Q: What does r2SCAN meta-GGA give for an extra Al atom in amorphous SiO2 with one OH group to six Si (charge +2, Fermi level at mid-gap, mean over cells' lowest sites) (remark: not checked against measurements; the glass is a bond-switching model)?
A: The solution energy (against bulk Al) is 1.98 eV and the solution energy (against a free Al atom) is -1.61 eV.